Relaxed structures from a DFT study of an ordered alloy with C on 1 of 8 Si sites in Si (Fd-3m); neutral Si7C cell of symmetry P-43m, in tension along [111]

They can include metastable forms, forms that only their symmetry keeps from distorting, and reference structures, such as a clean host or a free molecule. Many lattices were held, and may come from another functional.

The crystal with its guest (Si7C), relaxed in r2SCAN with its tensile strain held at 16.25% and its other strains free:
{"group": "R3m", "cell": {"a": 7.236, "c": 10.408}, "sites": [["C", "3a", 0, 0, 0.96], ["Si", "3a", 0, 0, 0.265], ["Si", "9b", 0.1693, 0.3385, 0.3402], ["Si", "9b", 0.1841, 0.3682, 0.5848]]}

The crystal with its guest (Si7C), relaxed in r2SCAN with its tensile strain held at 18.75% and its other strains free:
{"group": "R3m", "cell": {"a": 7.25, "c": 10.632}, "sites": [["C", "3a", 0, 0, 0.9507], ["Si", "3a", 0, 0, 0.2885], ["Si", "9b", 0.1725, 0.3451, 0.3387], ["Si", "9b", 0.186, 0.3721, 0.5816]]}
